Simulation summary

WC run on Pd2WTi3 [Cmmm], P = 4.5 GPa finished: electronic density of states near the Fermi level (within about 0.2 eV) = 0.942 states/eV per atom
DFT (r2SCAN) run on AgBi3Se6 [P-1] finished: electronic density of states near the Fermi level (within about 0.2 eV) = 0.277 states/eV per atom
DFT (r2SCAN) run on LiO8 [Cm] (remark: doubtful: the cells may differ in a second way, such as a distortion that only some of them made, so their differences needn't come from the stated change) finished: electronic density of states near the Fermi level (within about 0.2 eV) = 0.269 states/eV per atom
HSE12s+SOC run on NiZrSi [P-62m] finished: electronic density of states near the Fermi level (within about 0.2 eV) = 0.303 states/eV per atom
WC run on Au2SbTe [P-6m2] finished: electronic density of states near the Fermi level (within about 0.2 eV) = 0.431 states/eV per atom
HISS run on niggliite (SnPt), (0001) plane strained biaxially by +1.5%, remaining dimensions unchanged finished: electronic density of states near the Fermi level (within about 0.2 eV) = 0.293 states/eV per atom, mean Fermi velocity ⟨vF⟩ = 13.10 10⁵ m/s, E(ε) − E(0) = 9.374 meV atom⁻¹, average in-plane stress (tensile positive) = 4.923 GPa
DFT (r2SCAN) run on Ni2LiP2 [I4/mmm] finished: electronic density of states near the Fermi level (within about 0.2 eV) = 0.494 states/eV per atom
hybrid DFT (HSE06) run on RuInAs [P-62m] finished: electronic density of states near the Fermi level (within about 0.2 eV) = 0.432 states/eV per atom
DFT (r2SCAN) run on AlZnNiZr [P-6m2] finished: electronic density of states near the Fermi level (within about 0.2 eV) = 0.307 states/eV per atom
DFT-PBEsol run on NbAuAl [I4mm] finished: electronic density of states near the Fermi level (within about 0.2 eV) = 0.576 states/eV per atom, mean Fermi velocity ⟨vF⟩ = 3.805 10⁵ m/s, VRH shear modulus G = 62.73 GPa, VRH Young's modulus = 167.5 GPa, C11 = 240.8 GPa, C12 = 128.3 GPa
TM run on PtPdH6 [R-3], (10-10) plane strained biaxially by +1.6%, remaining dimensions unchanged finished: electronic density of states near the Fermi level (within about 0.2 eV) = 0.145 states/eV per atom, E(ε) − E(0) = 1.038 meV atom⁻¹, average in-plane stress (tensile positive) = 2.004 GPa
SOGGA run on SnZnLa2 [Pmm2] (remark: doubtful: it relaxed to a cell whose proportions differ from the given one's by over 8%) finished: electronic density of states near the Fermi level (within about 0.2 eV) = 0.438 states/eV per atom, mean Fermi velocity ⟨vF⟩ = 3.041 10⁵ m/s
PBEsol+SOC run on Fe2CoMn2Ni [P4mm] finished: electronic density of states near the Fermi level (within about 0.2 eV) = 1.693 states/eV per atom, maximum local spin moment = 3.107 μB, magnitude of the largest atomic orbital magnetic moment = 0.123 μB
DFT (r2SCAN) run on ZnTi4 [I4/mmm], under biaxial strain of -2.4% in the (100) plane finished: electronic density of states near the Fermi level (within about 0.2 eV) = 1.189 states/eV per atom, E(ε) − E(0) = 12.44 meV atom⁻¹, average in-plane stress (tensile positive) = -4.777 GPa
TM run on CuLaSi [P63/mmc], uniaxial strain ε = -4.5% along [11-20] finished: electronic density of states near the Fermi level (within about 0.2 eV) = 0.777 states/eV per atom
r²SCAN+D3(BJ)-ATM run on PdPtHfZn [F-43m], lattice fixed to that of MgHfPtPd finished: electronic density of states near the Fermi level (within about 0.2 eV) = 0.484 states/eV per atom, mean Fermi velocity ⟨vF⟩ = 6.234 10⁵ m/s
r²SCAN+SOC run on RhP [P63/mmc] finished: electronic density of states near the Fermi level (within about 0.2 eV) = 0.566 states/eV per atom, mean Fermi velocity ⟨vF⟩ = 5.811 10⁵ m/s
hybrid DFT (HSE06) run on AlNi2Pd [P4/mmm], P = 7.5 GPa finished: electronic density of states near the Fermi level (within about 0.2 eV) = 0.228 states/eV per atom, DOS spin polarization near EF = -0.65 %, maximum local spin moment = 0.747 μB
WC run on WC-type RuB, under biaxial strain of +2% in the (10-10) plane finished: electronic density of states near the Fermi level (within about 0.2 eV) = 0.284 states/eV per atom, mean Fermi velocity ⟨vF⟩ = 6.417 10⁵ m/s
DFT-PBEsol run on MoCu2Ag [P4/mmm], on the lattice of MoPt2Ag finished: electronic density of states near the Fermi level (within about 0.2 eV) = 0.637 states/eV per atom, mean Fermi velocity ⟨vF⟩ = 4.243 10⁵ m/s, Drude ħω_p (rms average over x, y and z) = 5.358 eV, intraband plasma frequency ωp (E ∥ ab) = 6.040 eV, direction-averaged resistivity scaling figure of merit (ρ0λ) = 10.16 10⁻¹⁶ Ω m², ρ0λ within the basal plane = 8.205 10⁻¹⁶ Ω m²
hybrid DFT (HSE06) run on CuSnBi [P63mc], at 4 GPa (remark: doubtful: it relaxed to a cell whose proportions differ from the given one's by over 8%) finished: electronic density of states near the Fermi level (within about 0.2 eV) = 0.339 states/eV per atom
SCAN run on ZnAgCaSi2 [I-4m2] finished: electronic density of states near the Fermi level (within about 0.2 eV) = 0.189 states/eV per atom
DFT (r2SCAN) run on BaScIn2 [P4/mmm] finished: electronic density of states near the Fermi level (within about 0.2 eV) = 0.718 states/eV per atom, mean Fermi velocity ⟨vF⟩ = 4.255 10⁵ m/s
hybrid DFT (HSE06) run on hcp Ag, under biaxial strain of +1% in the (11-20) plane finished: electronic density of states near the Fermi level (within about 0.2 eV) = 0.256 states/eV per atom, mean Fermi velocity ⟨vF⟩ = 14.52 10⁵ m/s, E(ε) − E(0) = 1.070 meV atom⁻¹, average in-plane stress (tensile positive) = 1.072 GPa
DFT (LDA) run on Na2Te5 [C2/m] finished: electronic density of states near the Fermi level (within about 0.2 eV) = 0.097 states/eV per atom
DFT (LDA) run on CoFe2Ge [F-43m] finished: electronic density of states near the Fermi level (within about 0.2 eV) = 0.636 states/eV per atom, mean Fermi velocity ⟨vF⟩ = 3.314 10⁵ m/s, DOS spin polarization near EF = -6.28 %, maximum local spin moment = 2.770 μB
PBEsol+SOC run on Mg2TeH2 [I4/mmm] finished: electronic density of states near the Fermi level (within about 0.2 eV) = 0.129 states/eV per atom
DFT (r2SCAN) run on Pb2RuNaO6 [R3] finished: electronic density of states near the Fermi level (within about 0.2 eV) = 0.245 states/eV per atom, DOS spin polarization near EF = -49.12 %, maximum local spin moment = 1.220 μB
r²SCAN+rVV10 run on PdTiP [P-62m] finished: electronic density of states near the Fermi level (within about 0.2 eV) = 0.801 states/eV per atom
MGGAC run on NbNi5 [Cmmm] finished: electronic density of states near the Fermi level (within about 0.2 eV) = 0.822 states/eV per atom
hybrid DFT (HSE06) run on V4NbZr [F-43m] finished: electronic density of states near the Fermi level (within about 0.2 eV) = 1.523 states/eV per atom
HISS run on Al6Sc2Y [P6/mmm] finished: electronic density of states near the Fermi level (within about 0.2 eV) = 0.312 states/eV per atom